Computed values

HSE gives substitutional Zn on the Cu site (ZnCu) in cubic Cu4IrNb in #216 (1 in every 16 substituted) an average DOS within approximately ±0.4 eV of the Fermi level of 0.284 states/eV per atom.

TASK predicts that the (100) facet of tetragonal AgAl in #129 (7.1 Å slab) has a work function φ of 3.67 eV.

vdW-DF-C09 predicts that a neutral Sc vacancy (VSc) (13-fold site) in tetragonal Au2MgSc3 in #123 (54-atom supercell, referenced to the pure elements) (remark: doubtful: it includes the strain energy of another functional's geometry) has a formation energy of 1.80 eV.

DD-r²SCANH predicts that a neutral Ge-on-Si antisite defect (GeSi) (site 4 of 7) in monoclinic Ge3Si7Sn2 in #6 (supercell size: 24 atoms) has a calculated widest DOS gap near the Fermi level EF of 0.784 eV and a calculated E_LUMO − E_HOMO of 0.784 eV.

r²SCAN gives the (11-20) surface of Ca2MgO3 in P-3m1 (4.9 Å film) a calculated smallest valence-to-conduction band gap at the same k-point of 2.109 eV.

MACE-MPA-0 (machine-learned potential) predicts that a neutral C interstitial in Sc14HfTi in Amm2 (32-atom cell, from the pure elements) has a formation energy of -1.33 eV.

r²SCAN+rVV10 predicts that a neutral Ti vacancy in Ti2MoRu in P4/mmm (32-atom cell, from the pure elements) has a formation energy of 3.99 eV.

r²SCAN+D3(BJ) predicts that substitutional Si on the Ga site (SiGa) (site 3 of 4) in hexagonal Ga4S3Se in #187 (1 in every 32 substituted) has a calculated widest DOS gap near the Fermi level EF of 1.475 eV and a calculated E_LUMO − E_HOMO of 0.000 eV.